Simulation summary

According to HISS, a (10-10) slab of Na3Ba3As2Bi (about 7 Å thick (on the ordered crystal's own axes), with Sr for the outermost Ba) has an electron affinity of 2.24 eV.
According to LDA, the In4GaP4Sb (100) surface in Imm2, orthorhombic (8.4 Å film) has an electron affinity of 4.24 eV.
At the HSE06 level, the MgPt5Al2 (100) surface in I4/mmm, tetragonal (10.0 Å film) (remark: doubtful: it includes the strain energy of another functional's geometry) shows a surface energy of 1.79 J/m2.
According to PBEsol, the GaAlSb2 (100) surface in Pmn21, orthorhombic (13.0 Å film) has an electron affinity of 3.98 eV.